compound, space group, system, theory, remark, result
ZrGeO4, I41/amd, -, HSE06+BSE, -, index of refraction at 589 nm (excitons included) 2.103
HfNbPtS6, P3m1, -, rVV10, -, density of states within about 0.2 eV of the Fermi energy 0.301 states/eV per atom; polycrystalline shear modulus in the Voigt-Reuss-Hill approximation 28.46 GPa; isotropic Young's modulus in the Voigt–Reuss–Hill (VRH) scheme 70.64 GPa; stiffness matrix element C11 148.9 GPa; stiffness matrix element C12 37.23 GPa; stiffness matrix element C13 17.14 GPa
B4PAs2Sb, R3m, +0.5% biaxial strain in the (11-20) plane, SevenNet-l3i5 (machine-learned potential), -, lowest ω_opt(Γ) (< 0 if imaginary) 79.35 cm-1
BaPtO3 (barium platinate), Cmcm, on the lattice of SrPtO3, GAM, -, computed band gap Eg 0.7 eV
Sr2CaPbTe4, P2/m, -, evGW@r2SCAN, -, computed min. direct gap 3.254 eV
NaCaAs, F-43m, -, optB86b-vdW, -, average volume per atom 27 A^3/atom
Al2AsP, R3m, -, r2SCAN, -, average volume per atom 22 A^3/atom
RbLi2O3, Imm2, -, LDA, doubtful: it includes the strain energy of another functional's geometry, RbO–LiO mixing energy (Immm endmembers as reference) 102.6 meV/atom
ZrTiBSe, P-6m2, on the lattice of ZrTiCSe, HSE06, -, computed band gap Eg 0.0 eV
HfTiGe2, P2/m, -, PBEsol, -, density of states within about 0.2 eV of the Fermi energy 0.480 states/eV per atom; avg. Fermi velocity vF 3.567 10⁵ m/s; ħω_p (directional average) 4.144 eV; orientationally averaged ρλ figure of merit 15.35 10⁻¹⁶ Ω m²
Mg2Cu6C, Fm-3m, -, PBEsol, -, average volume per atom 12 A^3/atom
V2WIn, P4/mmm, -, PET-OMat-S (machine-learned potential), -, lowest ω_opt(Γ) (< 0 if imaginary) 119.7 cm-1
HfPtSSe3, P3m1, +4.5% biaxial strain in the (0001) plane, rVV10, without LO-TO splitting, maximum zone-center phonon frequency (no LO-TO splitting) 255 cm-1
Cd3Nb2O8, C2/m, -, PBEsol, -, average volume per atom 14 A^3/atom
HfPb2, P4/nmm, on the lattice of HfSb2, r2SCAN, -, density of states within about 0.2 eV of the Fermi energy 0.590 states/eV per atom
GdVO4 (gadolinium vanadate), P4/nbm, -, r2SCAN, -, largest on-site spin moment 6.944 μ_B
AgIn5S4Se4, P-42m, -, PBEsol+D3, doubtful: it includes the strain energy of another functional's geometry, formation energy from the elements -0.5 eV/atom
AgAlSSe, I212121, -, HSE06, -, formation energy from the elements -0.8 eV/atom
PbRuTeO6, P312, at 2.5 GPa, r2SCAN, -, lowest ω_opt(Γ) (< 0 if imaginary) 82.06 cm-1
MnGa2In6, P-62m, -, PBEsol, doubtful: it relaxed to a cell whose proportions differ from the given one's by over 8%, density of states within about 0.2 eV of the Fermi energy 0.556 states/eV per atom; spin polarisation near the Fermi level -45.32 %; largest on-site spin moment 3.263 μ_B
Ti2PtPd, Cmmm, -, PBEsol, -, formation energy from the elements -0.8 eV/atom
Sb2SO6, C2/c, -0.75% biaxial strain in the (010) plane, r2SCAN, without LO-TO splitting, maximum zone-center phonon frequency (no LO-TO splitting) 1184 cm-1
La2MgZnN, P4/mmm, -, HISS, -, computed band gap Eg 0.0 eV
PoGa2S4, I4/m, +2.4% biaxial strain in the (001) plane, r2SCAN+rVV10, -, average volume per atom 25 A^3/atom
RbInAsH, P3m1, -, PET-OMat-S (machine-learned potential), -, formation energy from the elements -0.3 eV/atom
CsRhSe2, R-3m, -, PBEsol, -, Debye temperature from elastic wave velocities 247.9 K
MgAl2Te4, I422, -, r2SCAN, -, average volume per atom 30 A^3/atom
Sc3CuNi2, P4/mmm, -, vdW-DF, -, computed band gap Eg 0.0 eV
CrS2, P-3m1, -, rVV10, -, average volume per atom 18 A^3/atom
AgCuZnSnSe4, I-4, -, r2SCAN, -, a-axis lattice constant 5.834 Å; unit-cell edge length c 11.59 Å; density 5.651 g/cm^3; average nearest-neighbor distance ⟨dNN⟩ 2.476 Å
SrCd2N2, P-3m1, -, SevenNet-0 (machine-learned potential), -, polycrystalline shear modulus in the Voigt-Reuss-Hill approximation 35.59 GPa; isotropic Young's modulus in the Voigt–Reuss–Hill (VRH) scheme 92.05 GPa; stiffness matrix element C11 123.7 GPa; stiffness matrix element C12 48.59 GPa; stiffness matrix element C13 54.91 GPa; stiffness matrix element C33 104.6 GPa
NaGeAs, P63mc, -, LDA (VWN), doubtful: the gap is so narrow that the bands may be crossed or inverted, computed min. direct gap 0.415 eV